First-principles data

| crystal | space group | system | theory | result |
|---|---|---|---|---|
| Ti3SiC | Pnma | - | HSE06 | mean density of states in a window of roughly ±0.4 eV centred on EF 0.424 states/eV per atom |
| Mg6Pt5Ag | No. 10 | - | r2SCAN+D3(BJ) | mean density of states in a window of roughly ±0.4 eV centred on EF 0.229 states/eV per atom |
| rubidium hexachlorotechnetate(IV) (Rb2TcCl6) | No. 225 | V_Rb[0] defect, cell size N_atoms = 36 | LDA | mean density of states in a window of roughly ±0.4 eV centred on EF 0.736 states/eV per atom |
| Mg4ScSe5 | No. 139 | Ca_Mg defect (site 2 of 2), 1 in every 20 substituted | TM | mean density of states in a window of roughly ±0.4 eV centred on EF 0.223 states/eV per atom |
| Zr6CrN7 | R-3m | neutral Cr-on-Zr antisite (site 3 of 3), 42-atom cell | HSE06 | mean density of states in a window of roughly ±0.4 eV centred on EF 0.240 states/eV per atom; spin polarization near the Fermi level -5.05 %; maximum site-projected spin moment 2.600 Bohr magnetons |
| Ni5As | No. 12 | - | PBEsol | mean density of states in a window of roughly ±0.4 eV centred on EF 1.289 states/eV per atom; Hill shear modulus 62.19 GPa; Hill-averaged Young's modulus 169.4 GPa; ν (Hill average) 0.362; longitudinal wave velocity of the polycrystalline aggregate 5.550 km s⁻¹; vt (polycrystal) 2.580 km s⁻¹ |
| Sr2NiZn3Ga4 | C222 | - | WC | mean density of states in a window of roughly ±0.4 eV centred on EF 0.470 states/eV per atom |
| TaSn4S7Se3 | P3m1 | Ga substituting for Sn (site 3 of 4), 1 in 12 | r2SCAN+D3(BJ) | mean density of states in a window of roughly ±0.4 eV centred on EF 0.214 states/eV per atom |
| SrPtNiGa2 | No. 67 | - | N12 | mean density of states in a window of roughly ±0.4 eV centred on EF 0.525 states/eV per atom |
| Sc3InO2 | No. 59 | - | MS-PBEl | mean density of states in a window of roughly ±0.4 eV centred on EF 0.337 states/eV per atom |
| Fe4Pt3Pd | No. 123 | V_Fe[0] defect, cell size N_atoms = 32 | PBEsol | mean density of states in a window of roughly ±0.4 eV centred on EF 0.823 states/eV per atom; spin polarization near the Fermi level -34.99 %; total magnetization of the cell 48.99 Bohr magnetons; maximum site-projected spin moment 3.018 Bohr magnetons |
| Ta3AlC2 | No. 194 | Pt_Al defect, 1 in every 8 substituted | HISS | mean density of states in a window of roughly ±0.4 eV centred on EF 0.268 states/eV per atom |
| Sc2TiZnN | No. 10 | Al_Zn defect, 1 in every 6 substituted | r2SCAN | mean density of states in a window of roughly ±0.4 eV centred on EF 0.509 states/eV per atom |
| CrRh2Pt | No. 123 | - | OFR2 | mean density of states in a window of roughly ±0.4 eV centred on EF 1.086 states/eV per atom; spin polarization near the Fermi level 36.70 %; maximum site-projected spin moment 2.484 Bohr magnetons |
| La3ScI4Br4 | No. 8 | - | HSE06+D3(BJ) | mean density of states in a window of roughly ±0.4 eV centred on EF 0.453 states/eV per atom; mixing energy relative to ScIBr and LaIBr in the P21/m structure 9.790 meV atom⁻¹ |
| Ir2Co3NiAl2 | No. 47 | - | PBEsol | mean density of states in a window of roughly ±0.4 eV centred on EF 1.148 states/eV per atom; spin polarization near the Fermi level -34.99 %; maximum site-projected spin moment 1.453 Bohr magnetons |
| PdCuAsO | P4/nmm | neutral Pd-on-Cu antisite, 32-atom cell | r2SCAN | mean density of states in a window of roughly ±0.4 eV centred on EF 0.548 states/eV per atom |
| Sc4O | Pm-3m | neutral Sc vacancy (14-fold site), 35-atom cell | r2SCAN+D3(BJ)-ATM | mean density of states in a window of roughly ±0.4 eV centred on EF 1.268 states/eV per atom |
| TaMo3S4Se4 | - | Te substituting for S (site 2 of 4) in a sheet, 1 in 12 | vdW-DF-C09 | mean density of states in a window of roughly ±0.4 eV centred on EF 0.358 states/eV per atom |
| BaMg6Sn2 | No. 123 | - | TASK | mean density of states in a window of roughly ±0.4 eV centred on EF 0.229 states/eV per atom |
| Lu5Si3 | No. 193 | - | HISS | mean density of states in a window of roughly ±0.4 eV centred on EF 0.369 states/eV per atom |
| Ti2SiGe | No. 47 | Si_Ge[0] defect, cell size N_atoms = 32 | PBEsol | mean density of states in a window of roughly ±0.4 eV centred on EF 0.638 states/eV per atom |
| Ca4Al3Si | No. 25 | Zn_Si defect, 1 in every 4 substituted | LDA | mean density of states in a window of roughly ±0.4 eV centred on EF 0.626 states/eV per atom |
| Ag2Al3 | No. 164 | - | r2SCAN | mean density of states in a window of roughly ±0.4 eV centred on EF 0.280 states/eV per atom |